DFT results

Cd$_3$O$_2$S (P$\bar{3}$m1, no. 164) by r²SCAN (remark: doubtful: it includes the strain energy of another functional's geometry) → formation energy -1.0 eV/atom